DFT results

B2 TiRu was studied in LDA, where its average DOS within approximately ±0.2 eV of the Fermi level equals 0.271 states/eV per atom.
Within HSE06, BaAuInAs2 (#156) (+1.5% uniaxial strain along [0001]) is found to have a calculated band gap of 0.0 eV.